DFT results

Compound & Space group & Theory & Minimum sodium–chlorine bond distance d_min [Å] & Minimum thallium–chlorine bond distance d_min [Å] & Minimum cesium–chlorine bond distance d_min [Å] \\
\hline
Cs2NaTl3Cl6 & C2/m & r2SCAN+rVV10 & 2.84 & 3.05 & 3.36 \\